First-principles data

HfO₂ (No. 31) / TASK (remark: doubtful) / hole conductivity effective mass (directional harmonic mean): 2.542 m0
ordered LaCuAl₀.₅In₀.₅Ga₂ (No. 25) / HSE06 / formation energy: -0.6 eV per atom
L12 Pt₃Zr (No. 221) / AM05 (remark: doubtful) / mean carrier speed at the Fermi energy: 3.723 10⁵ m/s
H₃Te₂ (No. 1) / LDA / computed smallest valence-to-conduction band gap at the same k-point: 1.729 eV